crystal  space group  theory  result
Ge1 Sb4 Se7  P3̄m1  r2SCAN+rVV10  dE_g/dP -146 meV/GPa; theoretical volume deformation potential of the band gap aV 5.02 eV; theoretical V(∂Eg^dir/∂V) 5.02 eV; modulus of hydrostatic compression 34.3 GPa
yttrium iridium silver carbide Y₂IrAgC  P4/mmm  r2SCAN  absorption cross section per unit volume of a small sphere in water from 400 to 700 nm 16 μm²/μm³; absorption cross section per unit volume of a small sphere in water from 700 to 1350 nm 8.6 μm²/μm³
ZrTiSi2  P21/m  r2SCAN  ρλ along the worst axis 34.0 ×10⁻¹⁶ Ω m²
Ruddlesden-Popper Sr₂FeO₄  -  r2SCAN+U  N(EF) 0.088 per eV per atom
Gd(OH)3  P63/m  r2SCAN  average Gd Bader charge 2.25 e; average O Bader charge -1.29 e; average H Bader charge 0.55 e
Ba-Mg-Au-Sn compound BaMg₂Au₂Sn₂  R3̄m  r2SCAN  average Ba Bader charge 1.27 e; average Mg Bader charge 1.57 e; average Au Bader charge -1.51 e; average Sn Bader charge -0.69 e
Sr-Mg-Ga-Sn compound Sr₂Mg₃GaSn₄  P4̄m2  r2SCAN  N(EF) with SOC 0.23 per eV per atom
Co-Pd-Pt compound CoPd₂Pt  P4/mmm  r2SCAN  spontaneous magnetization 0.61 T; spin polarization at EF -63 %
B1 S1 Zr2  R3̄m  r2SCAN  number of electrons in occupied 4d states per Zr atom 2.9; centroid of the occupied Zr 4d PDOS (EF = 0) -3.07 eV; number of electrons in occupied 2p states per B atom 2.6; centroid of the occupied B 2p PDOS (EF = 0) -2.09 eV; number of electrons in occupied 3p states per S atom 4.6; centroid of the occupied S 3p PDOS (EF = 0) -5.17 eV
Ca-Y-Ir compound CaY₃Ir₈  R3m  r2SCAN  N(EF) with SOC 0.75 per eV per atom; spin-orbit-corrected cohesive energy E_coh 6.26 eV/atom
potassium zinc iron fluoride K₃Zn₂FeF₉  C2/m  r2SCAN+U  electron band mass 0.50 m0
Ta-W-Cr compound Ta₂WCr  Fm3̄m  r2SCAN  number of electrons in occupied 5d states per Ta atom 4.0; centroid of the occupied Ta 5d PDOS (EF = 0) -2.18 eV; number of electrons in occupied 5d states per W atom 5.1; centroid of the occupied W 5d PDOS (EF = 0) -2.08 eV; number of electrons in occupied 3d states per Cr atom 5.1; centroid of the occupied Cr 3d PDOS (EF = 0) -1.60 eV
Fe-Pd-Cu compound Fe₃Pd₄Cu₂  C2/m  r2SCAN  heat of formation -0.1 eV/atom
YAuIn5  P4/mmm  r2SCAN  unscreened Drude plasma energy 5.71 eV; lowest principal unscreened plasma frequency 4.96 eV; lowest plasmon energy 11.80 eV; negative of the ratio of the real to the imaginary part of the permittivity at 633 nm 0.52; solar absorptance αs (opaque) 29 %; T_vis of a 10 nm film 18 %
lithium strontium germanide LiSrGe₂  Pnma  r2SCAN  PDOS(EF) of strontium 4d orbitals per eV per atom of Sr 0.28; PDOS(EF) of germanium 4s orbitals per eV per atom of Ge 0.008; PDOS(EF) of germanium 4p orbitals per eV per atom of Ge 0.33
Nd1 Sb1 Te1  P4/nmm  r2SCAN+rVV10  average QTAIM atomic volume of Nd 20.5 Å³; average QTAIM atomic volume of Sb 30.9 Å³; average QTAIM atomic volume of Te 37.6 Å³